Simulation summary

With DFT-r2SCAN, we obtain for a (010) slab of La$_{2}$Si$_{3}$ (space group Cmcm) (remark: on (010), next to La and Si) a barrier to splitting adsorbed N2 in r2SCAN of 0.67 eV, a transition-state energy for splitting N2 in r2SCAN of -0.05 eV and an energy of N2's fragments side by side in r2SCAN of -2.14 eV. Calculations on a (100) slab of La$_{4}$ZnTe$_{3}$ (space group Pm$\bar{3}$m) with RPBE (remark: on the La2ZnTe side of (100), next to La and Zn, at a higher saddle than the lowest, with the bond at 2.06 Å) yield a transition-state energy for splitting N2 in RPBE of 0.31 eV.